First-principles data

R3m-phase InGaZnO₄ doped on the Zn site at Ta/(Ta + Zn) = 25 at.% (3.1×10²¹ Ta atoms/cm³), ordered uncharged dopants of point symmetry m, crystal with separate gallium and zinc layers, r2SCAN-optimized lattice of the undoped material, spin-orbit effects ignored; HSE06 on r2SCAN geometries (remark: not checked against measurements; another form is close in energy, and other methods may prefer it); total spin moment per impurity 1.14 Bohr magnetons; magnetic moment of the tantalum atom 0.76 Bohr magnetons; magnetic moment on the ligands of Ta 0.02 Bohr magnetons
4H-SiC (P63mc) with B on 6.25% of the C sites (3.0×10²¹ cm⁻³), periodic array of neutral dopants, site beside 4 Si (quasi-cubic), at the undoped r2SCAN lattice, site symmetry 3m, no spin-orbit coupling; DFT-r2SCAN (remark: not checked against measurements; another form is close in energy, and other methods may prefer it; its carriers are neither clearly free nor bound); total spin moment per impurity 0.48 Bohr magnetons; magnetic moment of the boron atom 0.11 Bohr magnetons; magnetic moment on the ligands of B 0.07 Bohr magnetons